Computed values

According to optB88-vdW//rev-vdW-DF2, the dissociation of adsorbed RhCl(PF₃)₂ into adsorbed Rh(PF₃)₂ and Cl on H-precovered Rh(111) (12.7 H atoms per nm²) (surface cell area 1.57 nm²) (remark: the same calculation in rev-vdW-DF2 missed its lab check on clean surfaces' barriers) has an Ea from the adsorbed reactant of 0.29 eV, a transition-state level on the energy profile, with the gas-phase reactant as zero of -2.74 eV and a transition-state energy relative to that on the clean surface, both referenced to the gas phase of 0.59 eV.

At the rev-vdW-DF2 level, the transfer of one hydrogen atom from adsorbed CH₃CH to the Mo/N-terminated β-Mo₂N(001) surface to leave adsorbed CH₃C (remark: this method missed its lab check) shows an Ea from the adsorbed reactant of 0.03 eV.

At the optB88-vdW//rev-vdW-DF2 level, the reaction TiI2* → TiI* + I* on Al-terminated γ-TiAl(110) (remark: the same calculation in rev-vdW-DF2 missed its lab check) shows an Ea from the adsorbed reactant of 0.74 eV.

At the r2SCAN+rVV10//rev-vdW-DF2 level, the reaction CH2NH2* → CH2NH* + H* on Si-terminated PtSi(011) (axes b < a < c) (remark: the same calculation in rev-vdW-DF2 missed its lab check) shows an Ea from the adsorbed reactant of 0.99 eV.